First-principles data

* Ba2NiGe [R3m, rhombohedral]: r²SCAN mass per unit volume 4.636 g/cc, average nearest-neighbour interatomic distance 2.890 Å, unit cell dimension a 4.330 Å, length of lattice vector c 26.86 Å, Ni-site bond length averaged over the 3 nearest neighbours 2.500 Å
* PdPtBr6 [R-3, rhombohedral]: r²SCAN mass per unit volume 6.321 g/cc, average nearest-neighbour interatomic distance 2.535 Å, unit cell dimension a 6.340 Å, length of lattice vector c 17.68 Å, Pd-site bond length averaged over the 6 nearest neighbours 2.600 Å
* Sc5YO9 [P3m1, trigonal]: r²SCAN mass per unit volume 4.438 g/cc, average nearest-neighbour interatomic distance 2.129 Å, unit cell dimension a 3.421 Å, length of lattice vector c 16.90 Å, first-shell ⟨d⟩ at the Sc site 2.198 Å
* BaLiP [P63/mmc, hexagonal]: HSE mass per unit volume 3.820 g/cc, average nearest-neighbour interatomic distance 2.861 Å, mean Li–neighbor distance (3 nearest neighbors) 2.598 Å
* La4GaPS2 [P2/m, monoclinic]: r²SCAN mass per unit volume 5.398 g/cc, average nearest-neighbour interatomic distance 3.005 Å, unit cell dimension a 7.440 Å, lattice parameter b 4.216 Å, length of lattice vector c 7.472 Å, β (conventional cell) 109.0 °
* CdPtF6 [R-3, rhombohedral]: r²SCAN mass per unit volume 6.343 g/cc; vs experiment: density = 6.28 g/cm³ (LiSbF6 type, powder)
* Lu4Se3O4 [Amm2, orthorhombic]: HSE mass per unit volume 8.800 g/cc, average nearest-neighbour interatomic distance 2.312 Å, unit cell dimension a 8.214 Å, lattice parameter b 3.762 Å, length of lattice vector c 12.22 Å, Lu-site bond length averaged over the 4 nearest neighbours 2.221 Å
* NaAlSe2 [R-3m, rhombohedral]: r²SCAN mass per unit volume 4.131 g/cc, average nearest-neighbour interatomic distance 2.677 Å, unit cell dimension a 3.749 Å, length of lattice vector c 20.60 Å, Se-site bond length averaged over the 3 nearest neighbours 2.581 Å